pristine surface of amorphous Al2O3, surface Al atom (bonded to 3 O, and to N of the adsorbate; 0.2 Å below the adsorbate-free surface's top heavy atom) beside intact adsorbed NH3, adsorbate coverage of 0.90 per nm² / HSE06 ΔSCF on r2SCAN+rVV10 geometries (remark: one small patch, and a learned potential made the glass; its calibration, in a metal, may not carry over) / core-level Al 2p3/2 binding energy (from the vacuum level of the adsorbate-free surface, calibrated to one measured line): 79.34 eV
clean Al(111) surface, Al atom (bonded to O and 2 C) of intact adsorbed AlMe2(OiPr), adsorbate coverage of 0.91 per nm² / PBEsol ΔSCF on r2SCAN+rVV10 geometries (remark: its lab check passed, but had no case like this) / core-level Al 2p3/2 binding energy (from the Fermi level, calibrated to one measured line): 72.92 eV / core-level Al 2p3/2 binding-energy shift (relative to the substrate's own line): 0.28 eV
AlN(0001), with three F for every four top Al atoms, surface Al atom (bonded to F and 3 N; 1.7 Å below the adsorbate-free surface's top heavy atom) beside intact adsorbed HNMe2, coverage 1.00 per nm² / r2SCAN ΔSCF on r2SCAN+rVV10 geometries (remark: its lab check passed, but had no case like this; the slab has an unscreened polarization field; the slab's own field lowers the top's lines by roughly 0.55 eV against the substrate's; its calibration, in a metal, may not carry over; a bond of the surface opens) / core-level Al 2p3/2 binding energy (from the vacuum level of the adsorbate-free surface, calibrated to one measured line): 79.77 eV
clean Cu(111) surface, Al atom (bonded to O and 2 C, and to 2 Cu of the surface) of intact adsorbed AlMe2(OiPr), adsorbate coverage of 0.67 per nm² / RPBE ΔSCF on r2SCAN+rVV10 geometries (remark: its lab check passed, but had no case like this; its calibration, in a metal, may not carry over) / core-level Al 2p3/2 binding energy (from the Fermi level, calibrated to one measured line): 72.36 eV